Calculated properties

Crystal; System; Method; Shortest Cu-Mo distance [Å]; Bader charge of the Cu solute [e]; Expansion normal to the boundary, relative to the clean one [Å]
Cu at the Σ9 (221)[1-10] symmetric tilt grain boundary in bcc Mo; substituting for Mo, 1.12 solute atoms per nm²; DFT-r2SCAN; 2.41; -0.63; -0.05